Computed values

Calculations on a Mo3Ru5(11-20) slab (space group P-6m2) (5.5 Å thick) with HISS yield a work function φ of 4.51 eV.
With GGA-PBEsol, we obtain for a Mg3La4Ge(110) slab (space group P4/mmm) (5.6 Å thick) a work function φ of 3.45 eV.
Calculations on a CrCo2(010) slab (space group Cmcm) (19.1 Å thick) with GGA-PBEsol yield a work function φ of 5.17 eV.
With DFT-LDA, we obtain for a La3Au2Si4(110) slab (space group C2/m) (7.9 Å thick) a work function φ of 3.57 eV.